Computed values

According to r2SCAN+rVV10, chalcopyrite zinc tin diphosphide [I-42d] has a magnetic moment of 0.00 Bohr magnetons per atom.

According to PBEsol, SrCu2Ga [R-3m] has a magnetic moment of 0.00 Bohr magnetons per atom.